When the (110) surface plane of cadmium beryllium telluride (Cd₃BeTe₄) in P-43m (Te-terminated, with 2 Cd beneath, from the bulk band edges) is calculated with hybrid DFT (HSE06), the EA is 3.6 eV.
When the (110) surface plane of Aurivillius-phase SrBi₂Ta₂O₉ in Cmc2₁ (O-terminated, with BiO and TaO beneath, from the bulk band edges) is calculated with DFT (r2SCAN), the EA is 3.9 eV. In experiments on SrBi2Ta2O9 (Cmc21), the electron affinity is 3.4 eV (film, XPS).
We ran hybrid DFT (HSE06) on the (010) surface plane of ordered Hf₀.₅Ti₀.₅O₂ in Cmmm (O-terminated, with HfTiO₂ beneath, from the bulk band edges) and found that its EA is 4.5 eV.
When the (001) surface plane of cesium indium phosphide (Cs₃InP₂) in P-1 (Cs-terminated, with Cs and P beneath, from the bulk band edges) is calculated with r²SCAN+rVV10, the EA is 0.9 eV.
We ran hybrid DFT (HSE06) on the (110) surface plane of silver copper gallium selenide (AgCuGa₂Se₄) in I-4 (AgGaSe₂-terminated, with Se beneath, from the bulk band edges) and found that its EA is 4.5 eV.
We ran DFT (r2SCAN) on the (111) surface of RuIn3 in P42/mnm (ending in In over 2 In, from the bulk band edges) and found that its EA is 4.0 eV.
We ran DFT (r2SCAN) on the (010) surface plane of Ag₅VS₄F₂ in Amm2 (Ag₂F-terminated, with S beneath, from the bulk band edges) and found that its EA is 5.4 eV.
We ran r²SCAN+rVV10 on the (10-10) surface plane of rubidium niobium bromide (Rb₃Nb₂Br₉) in P6₃/mmc (Br-terminated, with a half-occupied layer of Rb and 4 Br beneath, from the bulk band edges) and found that its EA is 3.8 eV.
When the (100) surface plane of La₃Si₆N₁₁ in P4bm (N-terminated, with Si beneath, from the bulk band edges) is calculated with hybrid DFT (HSE06), the EA is 1.0 eV.
When the (100) surface of CaMoO3 in P21/c (ending in CaO over O, from the bulk band edges) is calculated with r²SCAN+U, the EA is 1.6 eV.
When the (101) surface plane of Cu₂GaBSe₄ in I-4 (Se-terminated, with Ga beneath, from the bulk band edges) is calculated with DFT (r2SCAN), the EA is 3.8 eV.
When the (001) surface of Zn2Sn2SbP3 in C2 (ending in half a plane of Sb over Zn, from the bulk band edges) is calculated with hybrid DFT (HSE06), the EA is 3.6 eV.
We ran DFT (r2SCAN) on the (101) surface plane of intermetallic SrCaSn in Pnma (SrSn-terminated, with Sr beneath, from the bulk band edges) and found that its EA is 2.5 eV.
We ran r²SCAN+U on the (101) surface of Sr2FeO3F in P4/nmm (ending in half a plane of Fe2O2 over OF, from the bulk band edges) and found that its EA is 1.8 eV.
When the (11-20) surface of Ba5In2Al2IrO13Cl in P63/mmc (ending in 4 O over Ba5In2Al2IrO5Cl, from the bulk band edges) is calculated with DFT (r2SCAN), the EA is 4.8 eV.
When the (130) surface of ZrS3 in Cmcm (ending in S over S (out of ZrS), Zr (out of ZrS), S and S, from the bulk band edges) is calculated with hybrid DFT (HSE06), the EA is 4.4 eV.
When the (10-14) surface plane of Y₃Mn₂Sb₃O₁₄ in R-3m (terminated by a half-occupied layer of O, with 3 O beneath, from the bulk band edges) is calculated with r²SCAN+U, the EA is 4.1 eV.
When the (010) surface of Cu2CdSnTe3S in Cm (ending in half a plane of Te over Cu, from the bulk band edges) is calculated with r²SCAN+rVV10, the EA is 4.9 eV.
When the (10-10) surface of Ba3CoSb2O9 in P63/mmc (ending in half a plane of Ba2Co2 over O, from the bulk band edges) is calculated with r²SCAN+U, the EA is 1.6 eV.
When the (01-1) surface plane of barium titanium oxide (BaTi₁₀O₂₀) in P-1 (Ba-terminated, with 5 O beneath, from the bulk band edges) is calculated with hybrid DFT (HSE06), the EA is 3.1 eV.
When the (001) surface plane of vanadium rhodium arsenide (VRhAs) in Pnma (V-terminated, with As beneath, from the bulk band edges) is calculated with hybrid DFT (HSE06), the EA is 3.6 eV.
We ran DFT (r2SCAN) on the (0001) surface plane of ordered Sr₀.₅Ca₀.₅F₂ in R-3m (F-terminated, with Ca beneath, from the bulk band edges) and found that its EA is 0.8 eV.
When the (100) surface of TaVO4 in I41md (ending in O over TaVO2, from the bulk band edges) is calculated with r²SCAN+U, the EA is 4.9 eV.
When the (01-12) surface of 57R-SiC in R3m (ending in SiC (out of Si4C4) over half a plane of Si4C4, half a plane of Si4C4, Si2C2 (out of Si3C3), Si4C3 (out of Si4C4) and Si4C4, from the bulk band edges) is calculated with DFT (r2SCAN), the EA is 3.8 eV. Measurements on SiC (4H, P63mc) find an electron affinity of 3.8 eV (approximate value).